DFT results

When the recoil ejection of H2O from the surface of reconstructed OH-terminated amorphous InGaZnO<sub>4</sub> surface with 5.2 HCl/nm² added (non-covalently held H<sub>2</sub>O, kicked as one body along the outward surface normal, O depth 1.08 Å from the topmost atom, 1.16 nm² cell, 0 K) is calculated with r2SCAN molecular dynamics (remark: not checked against measurements; a learned potential made the glass), the residual outward E<sub>trans</sub> of escaped H<sub>2</sub>O (est., E<sub>recoil</sub> = 1.184 eV) is 0.08 eV and the residual outward E<sub>trans</sub> of escaped H<sub>2</sub>O (est., E<sub>recoil</sub> = 1.973 eV) is 0.91 eV.

When an O atom (bonded to 1 In and 3 Zn; 3.54 Å from the defect) at interstitial H (charge +1; as a hydroxyl; nearest metals Zn at 2.4 Å, Zn at 2.5 Å, Zn at 2.6 Å, Zn at 2.7 Å and In at 2.7 Å) in a-InZnO (In:Zn = 1:2) is calculated with r²SCAN (remark: such values missed their lab check; a learned potential made the glass), the ¹⁷O quadrupolar coupling constant C_Q is -1.55 MHz and the quadrupole asymmetry parameter η is 0.89.

When Y at the Ge position (Y<sub>Ge</sub>) in alpha-quartz GeO<sub>2</sub> (space group P3<sub>1</sub>21) (M<sub>tot</sub> = 2 μ_B at q = +1, M<sub>tot</sub> = 1 μ_B at q = 0) is calculated with r²SCAN (remark: it has rearranged away from the named sites; the same atoms are lower as another defect; the spin is unsure; this method missed its lab check), the transition level ε(+/0) measured from the VBM is 0.35 eV and the transition level ε(+/0) measured down from the CBM is 3.87 eV.

When the Hf-F pair (Hf<sub>Si</sub>–F<sub>i</sub>) in low quartz (SiO<sub>2</sub>) (M<sub>tot</sub> = 1 μ_B at q = 0, M<sub>tot</sub> = 0 μ_B at q = -1, metastable state at q = 0) is calculated with HSE, the generalised configuration coordinate offset ΔQ between the 0 and -1 charge states is 3.72 amu^½ Å and the ΔR<sub>max</sub> between charge states 0 and -1 is 0.38 Å.

When interstitial B at the coincidence interface of tetragonal MoSi2(110) with N-terminated wurtzite AlN(000-1) (1 solute per 0.71 nm², 4:9 surface unit cell match, twist angle 0.1°, AlN strain -2.8% and -3.1%) is calculated with RPBE (remark: not checked against measurements; an idealized interface, with no sites tried inside the AlN), the segregation energy at the most stable site, relative to an interstitial site in bulk MoSi<sub>2</sub> (negative = favourable) is -2.20 eV.

When Cl-doped 2H-MoSe<sub>2</sub> (P63/mmc) with 1% of Se sites substituted (3.2×10²⁰ cm⁻³) (no SOC, bulk layered, periodic neutral dopants at the undoped r2SCAN+rVV10 lattice constants, 3m site) is calculated with LAK on r2SCAN+rVV10 geometries (remark: not checked against measurements; another form is close in energy, and other methods may prefer it; its carriers are neither clearly free nor bound), the energy of the electron valley a fraction 0.25 from K toward H, referenced to the CBM, undoped host is 0.172 eV, the variation with doping of E<sub>c</sub> − E<sub>CBM</sub> for the valley at 0.25 of the way from K to H is 0.038 eV, the energy separation of the K valence valley below the VBM in the pristine host is 0.315 eV and the doping-induced change in the depth of the K valence valley below the VBM is -0.005 eV.

When the Ti-Zr pair (Ti<sub>Hf</sub>–Zr<sub>Hf</sub>) in HfO<sub>2</sub> (space group Pca2<sub>1</sub>) (-1 charge state, S = 1/2, symmetry close to C1) is calculated with HSE (remark: the electron may be partly the host's own), the total spin population on the Hf atoms is 0.01 electrons, the total spin population on the O atoms is 0.07 electrons, the total spin population on the Ti atoms is 0.91 electrons and the total spin population on the Zr atoms is 0.00 electrons.

We ran r2SCAN-D4/SMD//B3LYP-D4 on the aqueous cleavage of the Zr-O bond of Zr(OSiH3)2(OH)-OSiH3 (a cluster model of a silicate of Zr) by HF2⁻ (3 further explicit waters, etchant at 1 mol/L, a path on which the metal first binds the new group) (remark: this method missed its lab check; includes the metal's uptake of water; the metal may hold too few waters; forms with a further bridge, which can be much lower, were left out) and found that its ΔG(separated reactants → Int3, 25 °C) with the bond unbroken and a new metal-bound group other than H₂O is -75.1 kJ/mol, its ΔG<sub>TS4</sub> relative to the sum of the isolated reactants (Zr-O scission, T = 25 °C) is -43.9 kJ/mol and its ΔG of the product complex vs. separated reactants (25 °C) is -72.7 kJ/mol.

When an O atom (bonded to 2 Ga and 2 Zn; 3.00 Å from the defect) at an O vacancy (charge 0; the missing O was bonded to 1 Ga and 2 Zn; nearest metals Zn at 1.6 Å, Zn at 1.6 Å, Ga at 1.6 Å, Zn at 3.2 Å and Zn at 3.4 Å) in amorphous Ga-Zn oxide (Ga:Zn = 1:5) is calculated with LAK on r2SCAN geometries (remark: such values missed their lab check; a learned potential made the glass; the sign means little, as η is near 1), the ¹⁷O quadrupolar coupling constant C_Q is 3.00 MHz.

When a recoiling O atom in Si2N2O (sinoite structure, axes c < b < a, bonded to 2 Si, 200-atom cell at 0 K, kicked along [-0.15 1 0.99], 64° from pointing at a bonded neighbour, on a line that passes 0.7 Å from the O atom 3.3 Å ahead, one trajectory after a recoil of 15.7 eV) is calculated with RPBE on r2SCAN geometries (remark: not checked against measurements), the stored energy E<sub>stored</sub> of the displacement damage after structural relaxation is 7.66 eV.

We ran RPBE at r2SCAN's lattice on the In-Li pair (In<sub>Si</sub>–Li<sub>i</sub>) in Si (charge state 0, C_3v symmetry) and found that its mean bond length d_Li–Si from the defect Li to its 3 nearest Si atoms (64-atom host supercell, 1×1×1 k-mesh) is 2.485 Å.

When an O atom (bonded to 1 In and 2 Ga; 2.74 Å from the defect) at an O vacancy (charge 0; the missing O was bonded to 3 Ga and 1 Zn; nearest metals Ga at 1.4 Å, Ga at 1.8 Å, Ga at 2.4 Å, Zn at 2.5 Å and Ga at 3.7 Å) in non-crystalline In–Ga–Zn oxide with [In]:[Ga]:[Zn] = 1:4:1 is calculated with r²SCAN (remark: such values missed their lab check; a learned potential made the glass), the ¹⁷O quadrupolar coupling constant C_Q is 3.76 MHz and the quadrupole asymmetry parameter η is 0.78.